DFT results

RPBE//r²SCAN+rVV10 run on Si(001)-2x1:Cl, reaction GeH4(g) + Cl* → GeH3* + HCl(g) (exchange with a surface group; the two bonds swap partners) at a surface Ge atom next to Ge, 2.36 nm² cell (remark: not checked against measurements; includes a rearrangement after desorption) finished: desorption energy of the gaseous product = -0.93 eV
HSE06-D3(BJ)//r²SCAN+rVV10 with a ωB97M-V cluster correction run on Si(111), with one H on each top Si atom, etch step (*Si)SiI3 + I(g) → *Si• + SiI4(g) (I• breaking the last Si-Si back bond), 1.15 nm² cell (remark: not checked against measurements; its electronic state is in doubt) finished: desorption energy of the gaseous product = 0.71 eV
RPBE//r²SCAN+rVV10 run on Mo(110) with 0.9 Br per nm² on its terrace, etch step *MoBr3 + *Br → MoBr4(g) (the Mo is an adatom, and takes Br from the terrace), 1.12 nm² cell (remark: not checked against measurements; the open-shell product is less sure) finished: desorption energy of the gaseous product (from its lowest adsorbed form found) = 4.06 eV
r²SCAN+rVV10 run on β-Si3N4(0001) with surface group densities of 6.0 nm⁻² for OH and 6.0 nm⁻² for NH, etch step (*N)2(*NH)SiF + HF(g) + HF(g) → (*N)(*NH)SiF2 + *NH + HF(g) (HF breaking the Si-N back bond (to *N), with a second HF as the proton's relay), 1.50 nm² cell (remark: not checked against measurements; a better way to the gas may need less; the surface is metastable, as it has a lower form) finished: desorption energy of the gaseous product = 0.30 eV
rev-vdW-DF2//r²SCAN+rVV10 run on Ru(0001) with a terrace Cl density of 1.0 per nm², etch step *RuCl3 + *Cl → RuCl4(g) (the Ru is an adatom, and takes Cl from the terrace), 1.01 nm² cell (remark: not checked against measurements; a structure isn't fully relaxed; the open-shell product is less sure) finished: desorption energy of the gaseous product (from its lowest adsorbed form found) = 6.35 eV
r²SCAN+rVV10 run on Pt(111) with a terrace F density of 8.4 per nm², etch step *PtF4 + *F → PtF5(g) (the Pt is an adatom, and takes F from the terrace), 1.07 nm² cell (remark: not checked against measurements; the open-shell product is less sure) finished: desorption energy of the gaseous product (from its lowest adsorbed form found) = 3.26 eV
r²SCAN+rVV10 run on α-cristobalite SiO2(101) with 4.9 Si-H per nm², etch step (*O)3SiH + HF(g) + NH3(g) → (*O)2SiHF + *OH + NH3(g) (HF breaking the Si-O back bond, with NH3 as the proton's relay), 1.63 nm² cell (remark: not checked against measurements; a better way to the gas may need less) finished: desorption energy of the gaseous product = 0.63 eV
RPBE//r²SCAN+rVV10 run on (0001)-oriented GaN with an otherwise H-terminated surface and one In in place of the nearest top atom of the same kind that is not bound to the reacting site, reaction NH3(g) + CH3* → NH2* + CH4(g) (exchange with a surface group; the molecule's H atom bonds to the surface group's C atom, and the rest of the molecule stays on the surface) at a surface Ga atom, H on three top atoms in four, a neighbouring Ga bears H, 1.05 nm² cell (remark: not checked against measurements; includes a rearrangement after desorption) finished: desorption energy of the gaseous product = -0.62 eV
rev-vdW-DF2//r²SCAN+rVV10 run on hydroxylated HfO2 (monoclinic) (-111), 2.3 terminal + 2.3 bridging OH/nm^2, reaction O-H* + Hf(NMe2)4 → O-Hf(NMe2)3* + HNMe2 (first ligand exchange), 1.31 nm² cell (remark: not checked against measurements; includes a rearrangement after desorption) finished: desorption energy of the gaseous product = -0.24 eV
RPBE//r²SCAN+rVV10 run on Rh(111) with a terrace Br density of 4.0 per nm², etch step *RhBr2 + *Br → RhBr3(g) (the Rh is an adatom, and takes Br from the terrace), 0.99 nm² cell (remark: not checked against measurements; its electronic state is in doubt; r2SCAN+rVV10's magnetism here may be an artefact; the open-shell product is less sure; the product is barely a minimum) finished: desorption energy of the gaseous product = 2.39 eV
RPBE//r²SCAN+rVV10 run on bare NiO(100), etch step *OH + *OH → *O + H2O(g) (H2O forming from OH and a neighbouring OH; once the site has reacted with 2 HCl), 1.38 nm² cell (remark: not checked against measurements; no Hubbard U) finished: desorption energy of the gaseous product = -0.37 eV
r²SCAN+rVV10 run on hydrogen-covered AlN(000-1), reaction Ga(CH3)3(g) + H* → Ga(CH3)2* + CH4(g) (exchange with a surface group; the molecule's C atom bonds to the surface group's H atom, and the rest of the molecule stays on the surface) at a surface N atom, H on three top atoms in four, 1.00 nm² cell (remark: not checked against measurements; includes a rearrangement after desorption) finished: desorption energy of the gaseous product = -0.09 eV
r²SCAN+rVV10 run on NiAl(110), terrace coverage 1.1 F/nm², etch step *Ni + *F → NiF(g) (the Ni is an adatom, and takes F from the terrace), 0.92 nm² cell (remark: not checked against measurements; the open-shell product is less sure) finished: desorption energy of the gaseous product = 3.90 eV, desorption energy of the gaseous product (from its lowest adsorbed form found) = 4.07 eV
ωB97M-V//r²SCAN+rVV10 run on bare wurtzite ZnO(10-10), etch step *OH + *OH → *O + H2O(g) (H2O forming from OH and a neighbouring OH; once the site has reacted with 2 HCl), 1.34 nm² cell (remark: not checked against measurements; a better way to the gas may need less) finished: desorption energy of the gaseous product = 1.17 eV
RPBE//r²SCAN+rVV10 run on (0001)-oriented α-Al2O3 with a hydroxylated surface, 15.3 bridge-bonded OH per nm², reaction O-H* + ZrCp(NMe2)3 → O-Zr(C5H5)(NMe2)2* + HNMe2 (first ligand exchange), 1.37 nm² cell (remark: not checked against measurements; includes a rearrangement after desorption) finished: desorption energy of the gaseous product = -1.39 eV
r²SCAN+rVV10 run on Al(111) with a terrace F density of 0.9 per nm², etch step *AlF + *F → AlF2(g) (the Al is an adatom, and takes F from the terrace), 1.10 nm² cell (remark: not checked against measurements; the open-shell product is less sure) finished: desorption energy of the gaseous product = 2.28 eV
ωB97M-V//r²SCAN+rVV10 run on Cl-covered Ge(110), reaction GeH4(g) + Cl* → H* + GeH3Cl(g) (exchange with a surface group; the two bonds swap partners) at a surface Ge atom, 1.36 nm² cell (remark: not checked against measurements; includes a rearrangement after desorption; includes the strain of a crowded layer) finished: desorption energy of the gaseous product = -1.07 eV
r²SCAN+rVV10 run on Ir(111) with a terrace F density of 3.9 per nm², etch step *IrF + *F → IrF2(g) (the Ir is an adatom, and takes F from the terrace), 1.02 nm² cell (remark: not checked against measurements; the open-shell product is less sure; the product is barely a minimum) finished: desorption energy of the gaseous product = 3.79 eV
HSE06-D3(BJ)//r²SCAN+rVV10 run on adsorbate-free rutile-type GeO2(110), etch step *Ge + *OH + HF(g) → *Ge-F + H2O(g) (HF turning OH into H2O; once the site has reacted with 1 HF), 1.07 nm² cell (remark: not checked against measurements; a better way to the gas may need less; sensitive to the slab's thickness) finished: desorption energy of the gaseous product = 1.98 eV
r²SCAN+rVV10 run on H/GaN(0001), with the reaction site excluded from the H coverage, reaction NH3(g) + CH3* → NH2* + CH4(g) (exchange with a surface group; the molecule's H atom bonds to the surface group's C atom, and the rest of the molecule stays on the surface) at a surface Ga atom, H on three top atoms in four, a neighbouring Ga bears H, 1.05 nm² cell (remark: not checked against measurements; includes a rearrangement after desorption) finished: desorption energy of the gaseous product = -0.06 eV
RPBE//r²SCAN+rVV10 run on fluorinated rutile TiO2(110), with 5.2 terminal F and 5.2 bridging F per nm², etch step *TiF + *O + HF(g) + HF(g) → *TiF-F + *O-H + HF(g) (HF splitting its H-F bond over TiF and O, with a second HF as the proton's relay), 1.15 nm² cell (remark: not checked against measurements; a better way to the gas may need less; sensitive to the slab's thickness; the surface is metastable, as it has a lower form) finished: desorption energy of the gaseous product = 0.01 eV
HSE06-D3(BJ)//r²SCAN+rVV10 run on hydroxylated tetragonal SrTiO3(001), SrO-ended, with 3.3 OH that bridge two Sr and 3.3 lattice OH per nm², etch step *Sr + *OH + HF(g) → *Sr-F + H2O(g) (HF turning OH into H2O, with its F going to Sr), 1.21 nm² cell (remark: not checked against measurements; a better way to the gas may need less; the surface is metastable, as it has a lower form) finished: desorption energy of the gaseous product = 1.33 eV
ωB97M-V//r²SCAN+rVV10 run on fluorinated beta-Ga2O3(010), 11.6 F/nm², ligand transfer F* + CCl4 → Cl* + CFCl3, which hands Cl to a top Ga atom (originally bonded to 3 F and 2 O), 1.37 nm² cell (remark: not checked against measurements; includes a rearrangement after desorption; the ligand ends on another atom; the surface is metastable, as it has a lower form) finished: desorption energy of the gaseous product = -0.04 eV
RPBE//r²SCAN+rVV10 run on 4H-SiC(0001), with one OH on each top Si atom, etch step (*C)3Si(OH) + H2O(g) + H2O(g) → (*C)2Si(OH)2 + *CH + H2O(g) (H2O breaking the Si-C back bond, with a second H2O as the proton's relay), 0.98 nm² cell (remark: not checked against measurements; a better way to the gas may need less; on the hexagonally stacked one of this polytype's two terraces) finished: desorption energy of the gaseous product = 0.12 eV
HSE06-D3(BJ)//r²SCAN+rVV10 run on LaF3(0001), ligand transfer F* + Si(CH3)4 → CH3* + SiF(CH3)3, which hands CH3 to a top La atom (originally bonded to 9 F), 1.33 nm² cell (remark: not checked against measurements; includes a rearrangement after desorption; other bonds change too) finished: desorption energy of the gaseous product = 0.16 eV
r²SCAN+rVV10 run on a-InGaZnO4 surface, OH coverage 6.9 nm⁻², reaction O-H* + O-W(NtBu)2(NMe2)* → (O)2W(NtBu)2* + HNMe2 (later ligand exchange; following O-H* + W(NtBu)2(NMe2)2 → O-W(NtBu)2(NMe2)* + HNMe2; the grafted W is bonded to one O and one OH of the surface), 1.16 nm² cell (remark: not checked against measurements; includes a rearrangement after desorption; one patch of a glass that a learned potential made) finished: desorption energy of the gaseous product = -0.24 eV
rev-vdW-DF2//r²SCAN+rVV10 run on unpassivated TiN(100) surface, etch step *NH2 + *NH → *N + NH3(g) (NH3 forming from NH2 and a neighbouring NH; once the site has reacted with 3 HCl), 1.16 nm² cell (remark: not checked against measurements; its electronic state is in doubt) finished: desorption energy of the gaseous product = 1.24 eV